{"formula": "Sc2HfCu intermetallic", "case": "film with its surfaces parallel to the (110) planes, thickness ≈ 9 Å, indices referred to the ordered cell, Au substituted for the outermost Cu", "xc": "HISS", "density of states within about 0.2 eV of the Fermi level [states/eV per atom]": 0.762}